* cubic CaSiO₃ perovskite (No. 221), Lu on the Ca site, 1 in 8: AM05 (remark: doubtful) net spin magnetic moment per cell 0.330 μ_B, highest spin magnetic moment among all atomic sites 0.021 μ_B
* VPO₄F (No. 2), neutral P antisite on the vanadium site (site 2 of 2), 28-atom cell: r²SCAN+rVV10 net spin magnetic moment per cell 4 μ_B, highest spin magnetic moment among all atomic sites 1.194 μ_B
* La2FeSnO6 (R-3), Zr substituting for La, 1 in 6: r²SCAN+rVV10 (remark: not the ground state) net spin magnetic moment per cell 13 μ_B, highest spin magnetic moment among all atomic sites 3.968 μ_B
* KZnP (potassium zinc phosphide) (No. 194), Se on the P site, 1 in 8: PBEsol (remark: doubtful) net spin magnetic moment per cell 0.357 μ_B, highest spin magnetic moment among all atomic sites 0.018 μ_B